DFT results

| compound | symmetry | case | method | remark | substitution energy [eV] |
|---|---|---|---|---|---|
| Zn7CdS8 | Pm | In_Zn (site 4 of 7), 1-in-14 replacement | PBEsol | - | 1.8 |
| Ti2RhSi2 | P4/mbm | Ga substituting for Si, 1 in 12 | r2SCAN | - | 0.8 |
| CdZn3Se4 | P-4m2 | P substituting for Se (next to 4 Zn), 1 in 16 | LDA | doubtful: it includes the strain energy of another functional's geometry | 1.7 |
| NiAuSb | F-43m | Ag_Au, 1-in-8 replacement | r2SCAN | - | 0.1 |
| TaFeAs | Pnma | Mo substituting for Ta, 1 in 8 | N12 | doubtful: it includes the strain energy of another functional's geometry | 0.7 |
| In3PAs2 | Pm | Te substituting for P (site 1 of 2), 1 in 4 | PET-OMat-S (machine-learned potential) | - | -0.1 |
| indium bismuthide | P4/nmm | S_Bi, 1-in-16 replacement | TM | doubtful: it includes the strain energy of another functional's geometry | -0.5 |
| hexagonal WC | P-6m2 | Re substituting for W, 1 in 18 | r²SCAN+D3(BJ) | - | 0.1 |
| AlNiRuMn | F-43m | Fe_Ru, 1-in-8 replacement | PBEsol | - | 0.3 |
| Zr2HfB6 | P6/mmm | Ta_Zr, 1-in-12 replacement | PBEsol | - | 0.9 |
| Pt8In2P | Cmmm | Ge substituting for In, 1 in 6 | r²SCAN+D3(BJ)-ATM | - | 1.0 |
| Ga2ZnY | P4/mmm | La_Y, 1-in-8 replacement | vdW-DF3-opt2 | doubtful: it includes the strain energy of another functional's geometry | 0.5 |
| IrCa4O6 | R-3c | vanadium incorporated on the Ir sublattice, 1-in-4 replacement | r²SCAN+rVV10 | - | -5.7 |
| zinc-blende boron nitride | - | Fe_B, 1-in-27 replacement | SevenNet-0+D3(BJ) (machine-learned potential) | - | 7.6 |
| Ga4CuAg | P4/mmm | Zn_Ag, 1-in-4 replacement | PBEsol | - | 0.1 |
| Ag2CdSiS4 | Pmn21 | Nb substituting for Cd, 1 in 4 | SevenNet-0 (machine-learned potential) | - | 0.3 |